DFT results

1. fluorine at the Σ17 (410)[001] symmetric tilt grain boundary in fcc copper, boundary loaded with 1.26 solute atoms per nm²: DFT (r2SCAN) (remark: this method missed its lab check) impurity segregation energy at its preferred segregation site, relative to its preferred site in bulk copper (negative if bound) -1.17 eV
2. H diffusion along the coincidence interface between Cu (111) and Ru (0001), 13:12 coincidence cell, rotation angle 16.1°, Ru strained by -2.7% and -2.7%: DFT (PBEsol) (remark: the same calculation in r2SCAN missed its lab check; an idealized interface) energy change on segregation from the lowest-energy site in bulk Cu (negative if energetically favourable) -0.34 eV
3. Mg diffusion along the coincidence interface between Cu (111) and Ti (0001), 4:3 coincidence cell, rotation angle 30°, Ti strained by -0.6% and -0.6%: DFT (PBEsol) (remark: the same calculation in r2SCAN missed its lab check; an idealized interface) energy change on segregation from the lowest-energy site in bulk Cu (negative if energetically favourable) -0.03 eV